Simulation summary

trigonal Mo$_{3}$Nb$_{2}$Ta (space group P$\bar{3}$m1), (01$\bar{1}$1) surface
functional: r2SCAN
work function φ: 4.00 eV